formula & space group & case & method & remark & result \\
\hline
YNi$_2$Cu (11-20) & #166 & 4.0 Å thick film & SOGGA & - & average DOS within approximately ±0.2 eV of the Fermi level 0.776 states/eV per atom \\
HfZr4CN4 & Imm2 & - & r2SCAN+SOC & - & average DOS within approximately ±0.2 eV of the Fermi level 0.307 states/eV per atom \\
Ti$_3$Pd$_3$Ge$_2$Si (10-10) & #189 & 5.7 Å thick film & PBEsol & - & average DOS within approximately ±0.2 eV of the Fermi level 1.184 states/eV per atom \\
Nb$_3$Cr (110) & #225 & 4.5 Å thick film & LDA & - & average DOS within approximately ±0.2 eV of the Fermi level 1.566 states/eV per atom \\
BaPtZn$_3$ (100) & #107 & 4.4 Å thick film & HSE06 & doubtful: the cells may differ in a second way, such as a distortion that only some of them made, so their differences needn't come from the stated change & average DOS within approximately ±0.2 eV of the Fermi level 0.451 states/eV per atom \\
Sc$_2$HfB$_6$ (10-10) & #191 & 4.7 Å thick film & PBEsol & - & average DOS within approximately ±0.2 eV of the Fermi level 0.468 states/eV per atom \\
Ca$_4$Ag$_2$InGa & #166 & - & TASK & - & average DOS within approximately ±0.2 eV of the Fermi level 0.543 states/eV per atom \\
Ca3RhIn3Ge2 & - & (10-10) film, about 13 Å thick (on the ordered crystal's own axes), with Sr for the outermost Ca & LDA & - & average DOS within approximately ±0.2 eV of the Fermi level 0.654 states/eV per atom \\
TiIr$_3$ (10-11) & #194 & 9.6 Å thick film & PBEsol & - & average DOS within approximately ±0.2 eV of the Fermi level 0.806 states/eV per atom \\
V4C3 & R-3m & (10-11) surface, 12.5 Å film & BEEF-vdW & - & average DOS within approximately ±0.2 eV of the Fermi level 0.580 states/eV per atom \\
HfCu$_2$Al (10-10) & #194 & 3.6 Å thick film & HSE06 & - & average DOS within approximately ±0.2 eV of the Fermi level 0.668 states/eV per atom \\
V$_3$W & #225 & - & r2SCAN & - & average DOS within approximately ±0.2 eV of the Fermi level 1.351 states/eV per atom; avg. Fermi velocity v$_F$ 4.399 10⁵ m/s \\
Ni7In3 & C2/m & (100) surface, 6.5 Å film & HSE06 & - & average DOS within approximately ±0.2 eV of the Fermi level 0.568 states/eV per atom \\
NbCoSi (001) & #129 & 6.2 Å thick film & PBEsol & - & average DOS within approximately ±0.2 eV of the Fermi level 0.734 states/eV per atom \\
CaAg$_2$Sn (001) & #59 & 10.6 Å thick film & LDA & - & average DOS within approximately ±0.2 eV of the Fermi level 0.287 states/eV per atom \\
Ba$_4$Mg$_5$Y & - & slab cut parallel to the (110) plane, thickness ≈ 12 Å, indices referred to the ordered cell & PBEsol & - & average DOS within approximately ±0.2 eV of the Fermi level 1.158 states/eV per atom \\
Zr$_2$AuAg (110) & #123 & 8.6 Å thick film & PBEsol & - & average DOS within approximately ±0.2 eV of the Fermi level 1.255 states/eV per atom \\
Zr$_4$Ru (110) & #87 & 11.0 Å thick film & r2SCAN & - & average DOS within approximately ±0.2 eV of the Fermi level 0.973 states/eV per atom \\
BaPt3 & R-3m & (10-10) surface, 7.9 Å film & HSE12s & doubtful & average DOS within approximately ±0.2 eV of the Fermi level 0.455 states/eV per atom \\
LaCoPO & - & slab cut parallel to the (100) plane, approximately 10 Å thick, with Y on the outermost La sites & r2SCAN & doubtful & average DOS within approximately ±0.2 eV of the Fermi level 0.267 states/eV per atom \\
ThSe & Pm-3m & (110) surface, 5.1 Å film & HSEsol & doubtful & average DOS within approximately ±0.2 eV of the Fermi level 0.587 states/eV per atom \\
HfZrBi (110) & #107 & 7.9 Å thick film & r2SCAN+SOC & - & average DOS within approximately ±0.2 eV of the Fermi level 1.094 states/eV per atom \\
CoAl$_3$ (100) & #136 & 6.2 Å thick film & OFR2 & - & average DOS within approximately ±0.2 eV of the Fermi level 0.650 states/eV per atom \\
BaCuSn$_3$ (100) & #107 & 7.3 Å thick film & PBEsol & doubtful & average DOS within approximately ±0.2 eV of the Fermi level 0.552 states/eV per atom \\
Mn$_2$Fe$_3$Al$_3$ (010) & #71 & 3.9 Å thick film & PBEsol & doubtful & average DOS within approximately ±0.2 eV of the Fermi level 1.054 states/eV per atom; near-E$_F$ spin polarization -27.72 %; maximum local spin moment 2.272 μ_B \\
MoRh$_3$Al$_2$ (110) & #123 & 6.1 Å thick film & r2SCAN & - & average DOS within approximately ±0.2 eV of the Fermi level 0.657 states/eV per atom \\
HfWO4 & Cmmm & (100) surface, 13.5 Å film & rev-vdW-DF2 & - & average DOS within approximately ±0.2 eV of the Fermi level 0.387 states/eV per atom \\
Ti2W2C3 & C2/m & (001) surface, 5.1 Å film & PBEsol & - & average DOS within approximately ±0.2 eV of the Fermi level 0.702 states/eV per atom \\
CuSn$_2$ (100) & #62 & 8.0 Å thick film & r2SCAN & - & average DOS within approximately ±0.2 eV of the Fermi level 0.446 states/eV per atom \\
Bi & P63/mmc & (10-11) surface, 7.7 Å film & HSE06 & doubtful & average DOS within approximately ±0.2 eV of the Fermi level 0.467 states/eV per atom \\
PtNiSi & P4/nmm & - & r2SCAN & - & average DOS within approximately ±0.2 eV of the Fermi level 0.109 states/eV per atom \\
CaZr$_5$N$_6$ & - & slab cut parallel to the (010) plane, slab thickness ca. 15 Å, Miller indices {110} in the underlying cubic lattice, As substitution at the outermost N positions & LDA & - & average DOS within approximately ±0.2 eV of the Fermi level 0.375 states/eV per atom \\